LiGeBiSe₃ [P3m1, no. 156]
functional: DFT-LDA
bulk modulus B_0: 49 GPa

cesium tetrafluoromanganate(II) [I4/mmm, no. 139]
functional: MACE-MPA-0 (machine-learned potential)
bulk modulus B_0: 34 GPa

TiZrBi [P4/nmm], on the lattice of ScZrBi
functional: PET-OMat-S (machine-learned potential)
bulk modulus B_0: 48 GPa

SnGeSi₄ [Cm, no. 8]
functional: PET-OMAD-S (machine-learned potential)
bulk modulus B_0: 73 GPa

Zn₅S₄Te [I4̄, no. 82]
functional: Stillinger-Weber (force field)
bulk modulus B_0: 78 GPa

Ti5Rh [C2/m]
functional: MACE-MPA-0 (machine-learned potential)
bulk modulus B_0: 144 GPa

La2AgGa [Fm-3m], on the lattice of La2AgSi
functional: SG4
bulk modulus B_0: 64 GPa

Ag7Cu [I4/mmm]
functional: EAM (force field)
bulk modulus B_0: 112 GPa

AlGaCuNi [F4̄3m, no. 216]
functional: PET-OMat-S (machine-learned potential)
bulk modulus B_0: 135 GPa

V2GaS4 [Fd-3m]
functional: DFT (PBEsol)
remark: not the ground state
bulk modulus B_0: 90 GPa

GaAl₃Os₂ [C2, no. 5]
functional: r2SCAN meta-GGA
bulk modulus B_0: 209 GPa

RhSc₂Mg [P4/mmm, no. 123]
functional: DFT-LDA
bulk modulus B_0: 75 GPa

rock-salt ZnTe [Fm-3m]
functional: DFT (PBEsol)
bulk modulus B_0: 65 GPa
observed: ZnTe (zincblende, F-43m): bulk modulus = 51 GPa

AlAu₅ [P4/mmm, no. 123]
functional: DFT (PBEsol)
bulk modulus B_0: 156 GPa

MoTa₇ [P4/mmm, no. 123]
functional: EAM (force field)
bulk modulus B_0: 198 GPa

CoIr₂Nb [Amm2, no. 38]
functional: r2SCAN meta-GGA
bulk modulus B_0: 308 GPa

carbon disulfide [P4₂/mnm, no. 136]
functional: rev-vdW-DF2
bulk modulus B_0: 6 GPa

MoTi4N5 [I4/mmm], on the lattice of HfTi4N5
functional: SevenNet-0 (machine-learned potential)
bulk modulus B_0: 237 GPa

Ga₃Y₂ [Cmcm, no. 63]
functional: PET-OMat-S (machine-learned potential)
bulk modulus B_0: 67 GPa

Al₂In₂B₃N₇ [Imm2, no. 44]
functional: DFT (PBEsol)
bulk modulus B_0: 230 GPa

Y4Sc3 [I4/mmm]
functional: DFT (PBEsol)
bulk modulus B_0: 46 GPa

AgZrSi₂ [P4/nmm, no. 129]
functional: r2SCAN meta-GGA
bulk modulus B_0: 125 GPa

MoW₄Nb [C2/m, no. 12]
functional: DFT (PBEsol)
bulk modulus B_0: 293 GPa

Ni₄CrY [F4̄3m, no. 216]
functional: PET-OMat-S (machine-learned potential)
bulk modulus B_0: 138 GPa

IrRe₃ [Pm3̄m, no. 221], on the lattice of Mn3Ir
functional: r2SCAN meta-GGA
bulk modulus B_0: 337 GPa

NiCoTi₂Si₂ [R3m, no. 160]
functional: DFT (PBEsol)
bulk modulus B_0: 155 GPa

Pb₂BeMgP₄ [I4̄, no. 82]
functional: PET-OMat-S (machine-learned potential)
bulk modulus B_0: 56 GPa

rubidium azide [R3̄m, no. 166]
functional: DFT (PBEsol)
bulk modulus B_0: 16 GPa
observed: RbN3 (I4/mcm): bulk modulus = 24 GPa

Cs₂Te₅ [C2/m, no. 12]
functional: PET-MAD-S 1.6 (machine-learned potential)
bulk modulus B_0: 14 GPa

Al5As4Sb [R-3m]
functional: PET-OMAD-S (machine-learned potential)
bulk modulus B_0: 75 GPa

In₃CuLu₄ [P4/mmm, no. 123]
functional: PET-OMat-S (machine-learned potential)
bulk modulus B_0: 62 GPa

MoCrS₄Cl [P4/nmm, no. 129]
functional: rVV10
bulk modulus B_0: 35 GPa